DFT results

crystal; space group; system; functional; remark; result
W₃HfC₄(0 1 0) surface; C2/m, No. 12; 4.7 Å film; hybrid DFT (HSE06); -; density of states within about 0.2 eV of the Fermi level 0.479 states/eV per atom
AgAuMn; I4mm, No. 107; -; DFT (r2SCAN); -; "density of states within about 0.2 eV of the Fermi level 0.334 states/eV per atom; mean Fermi velocity 8.098 10⁵ m/s; spin polarisation near the Fermi level -19.60 %; largest spin moment on one atom 4.232 μB"
GaIn₂Zr(1 0 0) surface; I4/mmm, No. 139; 4.1 Å film; DFT-PBEsol; doubtful; density of states within about 0.2 eV of the Fermi level 0.916 states/eV per atom
Ni₄Pt₄Co; I4/mmm, No. 139; -; DFT (r2SCAN); -; "density of states within about 0.2 eV of the Fermi level 0.988 states/eV per atom; spin polarisation near the Fermi level -63.82 %; largest spin moment on one atom 2.145 μB"